Calculated properties

## CoYO3 [Pnma]
r²SCAN results
formation energy: -2.61 eV/atom

## Pt2ThSi2 [I4/mmm]
r²SCAN results
formation energy: -1.08 eV/atom

## La2NF [R-3m]
r²SCAN results
formation energy: -2.25 eV/atom

## BiPd2Te [P-6m2]
r2SCAN+rVV10 results
formation energy: -0.36 eV/atom